amorphous Ga-Zn mixed oxide with a molar Ga-to-Zn ratio of 5:1, Ga atom (bonded to 4 O; 3.56 Å from the defect) at interstitial H (charge -1; as H on metal; nearest metals Zn at 1.7 Å, Ga at 1.7 Å, Zn at 3.1 Å, Ga at 3.2 Å and Zn at 3.2 Å)
functional: LAK on r²SCAN geometries
remark: such values missed their lab check; a learned potential made the glass; usually not the lowest form at this charge; includes a lasting rearrangement of the glass; the sign means little, as η is near 1
⁷¹Ga quadrupole coupling C_Q (eQV_zz/h): 15.7 MHz

bare Co(0001), reaction C2H3O2* → C2H3O* + O* at a full inhibitor layer of acetic acid (bound by AcOH → C2H3O2* + ½ H2; 6.8 per nm²), 1.47 nm² cell
functional: rev-vdW-DF2//r²SCAN+rVV10
remark: r2SCAN+rVV10 missed its lab check on layers' densities and losses; other bonds change too; the products may lie far above their lowest places
energy of reaction to the adsorbed products: 0.98 eV

InGaZnO4 (P2/m), vacancy of Zn next to interstitial H, with its cations ordered, net spin 1 μB at charge 0 and 0 μB at charge -1
functional: HISS
remark: one charge is never the lowest (negative U); such barriers missed their lab check, and real ones can be far lower
classical barrier for electron capture at charge state 0 (configuration-coordinate diagram): 0.30 eV
Marcus electron-capture barrier, q = 0: 0.22 eV
classical barrier for hole capture at charge state -1 (configuration-coordinate diagram): 0.00 eV
non-radiative hole-capture barrier by Marcus theory, starting from charge state -1: 0.01 eV

amorphous SiO₂ surface carrying 4.1 × 10¹⁴ OH/cm², band of the Hf-N stretch of N bonded to two C and Hf (mixed with the skeletal bend at N bonded to two C and Hf; the lower in wavenumber of 2 such; 2 modes per cell) at the reacting site before the step O-H* + O-Hf(NEtMe)3* → (O)2Hf(NEtMe)2* + HNEtMe (earlier: Hf(NEtMe)4 binds at O-H and loses NEtMe as HNEtMe), 1.5 nm² surface cell
functional: PBEsol
remark: one small patch, and a learned potential made the glass
average bond length for the stretching mode: 2.044 Å

a-In–Ga–Zn–O with cation ratio In:Ga:Zn = 10:1:1, O atom (bonded to 4 In at 2.18 to 2.36 Å), defect-free quenched configuration #2
functional: LAK on r²SCAN geometries
remark: such values missed their lab check; a learned potential made the glass
oxygen-17 quadrupolar coupling C_Q: -2.23 MHz

orthorhombic HfO₂ (Pca21, No. 29) with 6.25% of its cations replaced by Al, one (001) cation plane being filled before the adjacent one is started, and 1.56% of its O sites left vacant to balance the charge, crossing pathway (O through the cation planes, via Pbcm), uniform ferroelectric switching in a Hf₃₀Al₂O₆₃ supercell at zero stress
functional: PBEsol
remark: the same calculation in r2SCAN+rVV10 missed its lab check; real films switch at far lower fields
intrinsic coercive field from max. dE/dP along the path, forward switching: 14.5 MV/cm
intrinsic coercive field for backward switching, from the steepest slope of the energy path: 14.5 MV/cm

tetragonal (P42/nmc) ZrO2 with Y on 12.5% of the cation sites and compensating vacancies on 3.12% of the O sites, with the dopants filling adjacent cation planes in turn, normal to the polar phase's a axis, stress-free, Zr28Y4O62 cell
functional: LDA
pseudocubic short-axis length: 5.077 Å
pseudocubic lattice parameter bpc, with apc ≤ bpc ≤ cpc: 5.078 Å
longest pseudocubic lattice parameter: 5.088 Å

loss of OCH₂CF₃ from HfCl₃(OCH₂CF₃) to give HfCl₃ in the gas phase
functional: PBE0-D3(BJ)//ωB97X-D3(BJ)
remark: not checked against measurements
bond dissociation energy D_0: 5.20 eV

adlayer of tmeda on Ni-terminated δ-Ni2Si(100) (axes b < a < c), 1.57 nm² cell, tmeda: tetramethylethylenediamine
functional: rev-vdW-DF2
eΦ at an adsorbate coverage of 2.5 per nm²: 2.61 eV
mean Bader charge per adsorbate at 2.5 per nm²: 0.03 e

polar orthorhombic (Pca21) Hf0.5Zr0.5O2 with Ga on 6.25% of the cation sites and compensating vacancies on 1.56% of the O sites, (111) film at +1% biaxial strain, one quasi-random Hf15Zr15Ga2O63 cell, single domain, axis 1 the long one and 3 along the polarization as counted from fluorite
functional: r²SCAN+rVV10
remark: not checked against measurements
elastic modulus C11: 313 GPa
elastic modulus C22: 378 GPa
elastic modulus C33: 388 GPa
elastic modulus C23: 127 GPa
elastic modulus C13: 93 GPa
elastic modulus C12: 118 GPa

Si₂₈B₆P₄O₇₅ glass (a borophosphosilicate with Si, B and P in the atomic proportions 14:3:2), reaction P-O + H2O → P-OH + H-O of one molecule with one P-O bond, single representative site, bond length 1.56 Å, bond angle 151° at the leaving O, nearest neighbors 4 O for the attacked P and 1 P and 1 Si for the leaving O
functional: r²SCAN on r²SCAN+rVV10 geometries
remark: not checked against measurements; the glass is a bond-switching model; other bonds change too
relative energy ΔE of the reactant complex (free gas + empty glass = 0): -0.78 eV

amorphous In-Ga-Zn oxide (In:Ga:Zn = 2:1:1), In atom (bonded to 5 O; 3.66 Å from the defect) at interstitial H (charge +1; as a hydroxyl; nearest metals In at 2.6 Å, Ga at 2.6 Å, In at 2.7 Å, Ga at 2.8 Å and In at 2.8 Å)
functional: r2SCAN
remark: not checked against measurements; a learned potential made the glass; without the cell's charged background, about 0.2 eV higher per unit of positive charge; with the core hole its sign may differ
initial-state indium 1s core-electron binding energy minus its mean value in the film without defects: 0.17 eV
initial-state chemical shift of the In 1s XPS binding energy from the same atom's defect-free value: -0.03 eV

otherwise H-covered 4H-SiC(11-20), reaction C2H5* → H* + C2H4(g) (β-hydride elimination; the group's β H atom goes to the Si atom that bore the alkyl) at two bonded surface atoms (Si-C2H5 and C-H), 1.07 nm² cell
functional: r²SCAN+rVV10
TS distance between the H and Si atoms that become bonded: 1.63 Å
transition-state interatomic distance of the C–H bond broken in the reaction: 1.29 Å
transition-state interatomic distance of the Si–C bond broken in the reaction, smaller of two values: 2.63 Å
TS bond length of the longer of the two Si–C bonds that are cleaved: 2.96 Å
lower bound on the TS imaginary frequency: 1225 cm^-1

H interstitial in an amorphous In-Zn mixed oxide (In:Zn = 1:1 by moles of metal), 162-atom model no. 1
functional: DD-PBE0 + transition-state theory with r²SCAN prefactors
remark: a learned potential made the glass; the activation energy is too high, to judge by measurements
effective activation energy of defect diffusion, charge state +1, 100 to 400 °C: 1.07 eV
log D0 (base 10, D0 in cm²/s) from the Arrhenius relation D = D0 exp(-Ea/kT), q = +1, 100 to 400 °C: -1.8

hydrogen-passivated silicon (001) 2×1 surface at +3.0% strain parallel to the surface, reaction GeH4(g) + H* → GeH3* + H2(g) (exchange with a surface group; the two bonds swap partners) at a surface Si atom, 2.51 nm² supercell
functional: r²SCAN+rVV10
remark: not checked against measurements; a lower path may exist
Ea (relative to the adsorbed state): 2.55 eV
ΔE‡ measured from the infinitely separated reactants: 2.34 eV
reverse barrier from the adsorbed products: 2.62 eV
ΔE‡_overall, largest rise from any state to a subsequent one, desorption step included: 2.55 eV

amorphous In-Ga-Zn oxide (In:Ga:Zn = 1:4:1), Zn atom (bonded to 5 O; 3.14 Å from the defect) at an O vacancy holding one H (charge +1; as H on metal; the missing O was bonded to 3 Ga; nearest metals Ga at 1.8 Å, Ga at 2.0 Å, Ga at 2.2 Å, Ga at 3.1 Å and Zn at 3.1 Å)
functional: r2SCAN
remark: not checked against measurements; a learned potential made the glass; without the cell's charged background, about 0.2 eV higher per unit of positive charge; with the core hole its sign may differ
initial-state zinc 1s core-electron binding energy minus its mean value in the film without defects: 0.13 eV
initial-state chemical shift of the Zn 1s XPS binding energy from the same atom's defect-free value: 0.06 eV

metallic silver (Fm3̄m), Pᵢ
functional: PBEsol + defect scattering theory
specific residual resistivity (dilute limit): 10.1 μΩ cm per at.%

bare Rh(111) surface, O atom (in C10H10Co2O4; bonded to C, and to Rh of the surface) of reacted dicobalt hexacarbonyl tert-butylacetylene (split into C10H10Co2O4 (on Rh) and 2 × CO (on Rh)), adsorbed at a surface density of 1.01 × 10¹⁴ per cm²
functional: r²SCAN on r²SCAN+rVV10 geometries
remark: other products may be lower
Q_Bader of O (ground state): -1.10 e
atoms-in-molecules (AIM) charge on O with the core vacancy present and its charge counted: -0.74 e
number of electrons gained by the adsorbate on core-hole formation from Bader analysis, which overestimates the charge transfer: 0.89

Cu2O (Pn-3m), Zn migration by the interstitial mechanism, path: the lowest for long-range travel, charge 0
functional: PBEsol
remark: not checked against measurements
migration energy: 0.71 eV

the gas-phase ion-pair formation e⁻ + Mo(O)Et → MoEt⁺ (rearranged) + O⁻ + e⁻
functional: B2GP-PLYP-D3(BJ)//ωB97X-D3(BJ)
remark: not checked against measurements
0 K thermochemical limit for the reaction: 11.49 eV

Zn-Ta co-doped h-BN-like AlN (25% Zn, 12.5% Ta of cation sites), constrained to be planar, σ = 0, single SQS configuration, Al₃₀Zn₁₂Ta₆N₄₈
functional: r²SCAN+rVV10
effective coordination number of N: 4.3
mean bond distance of N to its bonded neighbours: 1.976 Å

monoclinic hafnium(IV) oxide (P2₁/c), H_O, threefold O site, charge -1, H relaxed off the site, no free-carrier scattering, 1e20 defects/cm³, 300 K, relaxation-time approximation
functional: HSE06 (partly with r²SCAN force constants) + T-matrix and Boltzmann transport
remark: the same calculation in r2SCAN missed its lab check on dopants that give free carriers; the defect's scattering is probably a little low; the change in the bonds probably reaches beyond the atoms calculated; the host's anharmonic force constants fit less well than usual; rough, as an atom is too loosely held to be harmonic
frequency below which phonons contribute 50% of κL: 2.2 THz
MFP below which phonons contribute 50% of the lattice thermal conductivity: 27 nm

wurtzite Al₀.₇₅Sc₀.₂₅N(0001) film sandwiched between C-terminated TaC(111) electrodes under short-circuit conditions, idealized single-domain stack with sharp interfaces, film of 8 cation planes with minority cations ordered in zigzag chains, its in-plane lattice imposed on TaC (NaCl prototype)
functional: r²SCAN+rVV10
remark: not checked against measurements
minimum principal strain of the electrode matched to the film (tensile positive): 1.9 %
higher principal epitaxial strain of the electrode on the film (tensile positive): 2.5 %

a-In–Ga–Zn–O with cation ratio In:Ga:Zn = 3:2:1, O atom (bonded to 2 In and 1 Ga; 2.63 Å from the defect) at interstitial H (charge -1; as H on metal; nearest metals Ga at 1.6 Å, In at 2.5 Å, In at 2.7 Å, Ga at 3.2 Å and Ga at 3.3 Å)
functional: LAK on r²SCAN geometries
remark: such values missed their lab check; a learned potential made the glass; usually not the lowest form at this charge; includes a lasting rearrangement of the glass
oxygen-17 quadrupolar coupling C_Q: 6.18 MHz